Simulation summary

crystal; symmetry; system; theory; remark; result
Bi2SnIn2; #12; Mg replacing In (Mg_In) (2-fold site), 1 in 12; HSE06; -; energy of substitution -0.2 eV
AuKCl4; #14; Co replacing Au (Co_Au) (site 1 of 2), 1 in 4; HSE06; -; "computed energy gap between occupied and unoccupied states 2.350 eV; total magnetization of the cell 2 μB; maximum spin magnetic moment on a single atom 2.076 μB"
CuBaO4; #2; -; r2SCAN; doubtful; effective mass of electrons 2.43 mₑ
InPt2Ba; #194; Rb replacing Ba (Rb_Ba), 1 in 8; HSE06; -; energy of substitution 1.9 eV
SnGa2In2Ag7; #65; Cd replacing Ag (Cd_Ag) (next to 8 Ag and 4 Sn), 1 in 14; HSE12s; -; density of electronic states g(E) within roughly 0.4 eV on either side of the Fermi level 0.278 states/eV per atom
InPtZr; #216; neutral Pt vacancy defect (Vac_Pt), 24-atom cell, from the pure elements; HSE06; doubtful: it includes the strain energy of another functional's geometry; defect formation energy 2.9 eV
ZnRuZr2; #123; -; HISS; doubtful; mean magnitude of the group velocity on the Fermi surface 4.922 10⁵ m/s
Ca7CuPt2O12; C2; N substituting for O (site 3 of 6), 1 in 24; WC; -; "total magnetization of the cell 2.999 μB; maximum spin magnetic moment on a single atom 0.691 μB"
CuPt2Mo; #123; Re replacing Mo (Re_Mo), 1 in 8; PET-MAD-S 1.6 (machine-learned potential); -; energy of substitution 0.6 eV
Ni2LaO4; #15; Ba replacing La (Ba_La), 1 in 4; PBEsol; doubtful: the cell isn't fully relaxed; "density of electronic states g(E) within roughly 0.4 eV on either side of the Fermi level 0.619 states/eV per atom; spin polarization ratio near the Fermi energy -58.11 %; total magnetization of the cell 5 μB; maximum spin magnetic moment on a single atom 0.469 μB"
(010)-oriented TlCsTeSe2 surface; #12; 8.1 Å film; PBEsol+D3(BJ); -; electron affinity χ 3.4 eV
IrRu2Hf3; #123; neutral Hf vacancy defect (Vac_Hf) (next to 8 Ru), 24-atom cell; HSE06; -; density of electronic states g(E) within roughly 0.4 eV on either side of the Fermi level 0.208 states/eV per atom